Calculated properties

unimolecular decomposition of ZnFBr(g) to ZnF(g) and Br(g)
functional: r2SCAN-D4//ωB97X-D3(BJ)
remark: not checked against measurements
ΔE$_{diss}$(0 K): 3.85 eV

the gas-phase dissociation AuMe(CO) → Au(CO) + CH3
functional: CCSD(T)//ωB97X-D3(BJ)
remark: not checked against measurements
ΔE$_{diss}$(0 K): 3.49 eV

gas-phase dissociation Sb(OEt)3 → Sb(OEt)2 + OEt
functional: PBE0-D3(BJ)//ωB97X-D3(BJ)
remark: not checked against measurements; a structure keeps a stray imaginary mode
ΔE$_{diss}$(0 K): 3.04 eV

unimolecular decomposition of NiCl(NH$_{2}$)(g) to Ni(NH$_{2}$)(g) and Cl(g)
functional: CCSD(T)//ωB97X-D3(BJ)
remark: not checked against measurements; spin-contaminated
ΔE$_{diss}$(0 K): 4.20 eV

unimolecular decomposition of PtS$_{2}$(g) to PtS(g) and S(g)
functional: CCSD(T)//ωB97X-D3(BJ)
remark: not checked against measurements
ΔE$_{diss}$(0 K): 3.46 eV

unimolecular decomposition of SbOBr$_{3}$(g) to SbBr$_{3}$(g) and O(g)
functional: r2SCAN-D4//ωB97X-D3(BJ)
remark: not checked against measurements
ΔE$_{diss}$(0 K): 2.49 eV

removal of NH$_{3}$ from gaseous BF(NH$_{3}$) to leave BF
functional: PBE0-D3(BJ)//ωB97X-D3(BJ)
remark: not checked against measurements
ΔE$_{diss}$(0 K): 0.08 eV

unimolecular decomposition of RuBr(CO)$_{4}$(g) to Ru(CO)$_{4}$(g) and Br(g)
functional: PBE0-D3(BJ)//ωB97X-D3(BJ)
remark: not checked against measurements
ΔE$_{diss}$(0 K): 2.42 eV

gas-phase dissociation AlH2(nPr) → AlH(nPr) + H
functional: CCSD(T)//ωB97X-D3(BJ)
remark: not checked against measurements
ΔE$_{diss}$(0 K): 3.60 eV

unimolecular decomposition of InClBr$_{2}$(g) to InBr$_{2}$(g) and Cl(g)
functional: B2GP-PLYP-D3(BJ)//ωB97X-D3(BJ)
remark: not checked against measurements
ΔE$_{diss}$(0 K): 3.56 eV

gas-phase dissociation AlF3(PMe3) → AlF2(PMe3) + F
functional: r2SCAN-D4//ωB97X-D3(BJ)
remark: not checked against measurements
ΔE$_{diss}$(0 K): 6.93 eV

the gas-phase dissociation WCl6 → WCl5 + Cl
functional: CCSD(T)//ωB97X-D3(BJ)
remark: not checked against measurements; some of this molecule's thresholds have a large triples correction
ΔE$_{diss}$(0 K): 2.06 eV

unimolecular decomposition of RuI$_{3}$(g) to RuI$_{2}$(g) and I(g)
functional: ωB97M-V//ωB97X-D3(BJ)
remark: not checked against measurements
ΔE$_{diss}$(0 K): 1.35 eV

unimolecular decomposition of AlH(NH$_{2}$)(g) to Al(NH$_{2}$)(g) and H(g)
functional: CCSD(T)//ωB97X-D3(BJ)
remark: not checked against measurements
ΔE$_{diss}$(0 K): 1.74 eV

unimolecular decomposition of MoO$_{2}$F(g) to MoO$_{2}$(g) and F(g)
functional: r2SCAN-D4//ωB97X-D3(BJ)
remark: not checked against measurements
ΔE$_{diss}$(0 K): 5.94 eV

unimolecular decomposition of GeF(NH$_{2}$)(g) to Ge(NH$_{2}$)(g) and F(g)
functional: CCSD(T)//ωB97X-D3(BJ)
remark: not checked against measurements
ΔE$_{diss}$(0 K): 5.52 eV

the gas-phase dissociation GeHI2 → GeI2 + H
functional: B2GP-PLYP-D3(BJ)//ωB97X-D3(BJ)
remark: not checked against measurements
ΔE$_{diss}$(0 K): 1.42 eV

gas-phase dissociation Ni(OMe)2 → Ni(OMe) + OCH3
functional: B2GP-PLYP-D3(BJ)//ωB97X-D3(BJ)
remark: not checked against measurements; spin-contaminated; an electronic state is unsure
ΔE$_{diss}$(0 K): 4.00 eV

gas-phase dissociation HfCl3(NMe2) → HfCl2(NMe2) + Cl
functional: CCSD(T)//ωB97X-D3(BJ)
remark: not checked against measurements
ΔE$_{diss}$(0 K): 5.27 eV

gas-phase dissociation SiMe(OEt)2 → SiMe(OEt) + OEt
functional: r2SCAN-D4//ωB97X-D3(BJ)
remark: not checked against measurements; a structure keeps a stray imaginary mode
ΔE$_{diss}$(0 K): 3.38 eV

unimolecular decomposition of ZrS$_{2}$(g) to ZrS(g) and S(g)
functional: B2GP-PLYP-D3(BJ)//ωB97X-D3(BJ)
remark: not checked against measurements; a ground state's spin is unsure
ΔE$_{diss}$(0 K): 5.18 eV

unimolecular decomposition of TeBr(NH$_{2}$)(g) to Te(NH$_{2}$)(g) and Br(g)
functional: CCSD(T)//ωB97X-D3(BJ)
remark: not checked against measurements
ΔE$_{diss}$(0 K): 2.25 eV

the gas-phase dissociation GeCl4(NMe3) → GeCl4 + NMe3
functional: PBE0-D3(BJ)//ωB97X-D3(BJ)
remark: not checked against measurements
ΔE$_{diss}$(0 K): 0.24 eV

gas-phase dissociation Ni(CO)3(NMe3) → Ni(CO)3 + NMe3
functional: B2GP-PLYP-D3(BJ)//ωB97X-D3(BJ)
remark: not checked against measurements
ΔE$_{diss}$(0 K): 1.26 eV

the gas-phase dissociation WF3(OH) → WF2(OH) + F
functional: PBE0-D3(BJ)//ωB97X-D3(BJ)
remark: not checked against measurements; a ground state's spin is unsure
ΔE$_{diss}$(0 K): 5.27 eV

gas-phase dissociation StBu → (CH3)2CS + CH3, parent molecule: tert-butanethiyl radical
functional: ωB97M-V//ωB97X-D3(BJ)
remark: not checked against measurements
ΔE$_{diss}$(0 K): 1.35 eV

gas-phase dissociation GaH(OEt) → GaH + OEt
functional: CCSD(T)//ωB97X-D3(BJ)
remark: not checked against measurements; a structure keeps a stray imaginary mode
ΔE$_{diss}$(0 K): 2.36 eV

gas-phase dissociation AlCl2(NHtBu) → AlCl2 + NHtBu
functional: r2SCAN-D4//ωB97X-D3(BJ)
remark: not checked against measurements
ΔE$_{diss}$(0 K): 4.01 eV

gas-phase dissociation SnMe2(OMe) → SnMe2 + OCH3
functional: CCSD(T)//ωB97X-D3(BJ)
remark: not checked against measurements
ΔE$_{diss}$(0 K): 2.29 eV

gas-phase dissociation RhMeF → RhMe + F
functional: r2SCAN-D4//ωB97X-D3(BJ)
remark: not checked against measurements; a ground state's spin is unsure
ΔE$_{diss}$(0 K): 3.99 eV

the gas-phase dissociation IrO2Cl → IrO2 + Cl
functional: r2SCAN-D4//ωB97X-D3(BJ)
remark: not checked against measurements
ΔE$_{diss}$(0 K): 3.78 eV

removal of NiPr$_{2}$ from gaseous SiF$_{3}$(NiPr$_{2}$) to leave SiF$_{3}$
functional: r2SCAN-D4//ωB97X-D3(BJ)
remark: not checked against measurements
ΔE$_{diss}$(0 K): 4.16 eV